When Mg2Co12P7 in P-6 is calculated with r2SCAN, the largest atomic moment is 0.99 μB, the magnetisation is 0.20 T, the size of the spin polarisation at Fermi level is 26 % and the lead of parallel spins over the best other order is 18 meV per magnetic atom. We ran r2SCAN+rVV10 on CsKCuSb in Cmcm and found that its density is 4.28 g/cm³, its energy above competing phases is 34 meV/atom and its cohesive energy is 2.58 eV/atom. When Mn2VAl in Fm-3m is calculated with r2SCAN, the shear modulus is 82 GPa and the Young's modulus is 195 GPa. We ran r2SCAN+rVV10 on KPbBiCl6 in F-43m and found that its volume is 37.1 Å³/atom. We ran HSE06 on Ba3Ho2O6 in Cmcm and found that its formation energy is -3.07 eV/atom. When (PCl4)(Cl2)(BrCl2) in P1 is calculated with r2SCAN+D4, the volume is 31.8 Å³/atom. When Mn2VO4 in I41/amd is calculated with r2SCAN+U, the density is 4.72 g/cm³ and the energy above competing phases is 56 meV/atom. We ran HSE06 on CsScHfO4 in I-4 and found that its calculated least direct gap is 5.41 eV. We ran r2SCAN+U+rVV10 on NaCrCl3 in I4/mcm and found that its formation energy is -1.55 eV/atom. When Ta6IrSi2 in I4/mcm is calculated with PBE, the calculated band gap is 0.00 eV. When FeVO3 in R-3 (double counting: following, kelvin: 600) is calculated with PBEsol+DMFT at 600 K, the magnetic ions' share of the states at the poorer edge of the gap by DMFT, taken as 0 if there is no gap or a wide band sets it is 79 %. We ran r2SCAN+U on Fe2BO4 in Fd-3m and found that its density is 5.15 g/cm³, its energy above competing phases is 214 meV/atom and its states at Fermi level is 0.08 per eV per atom.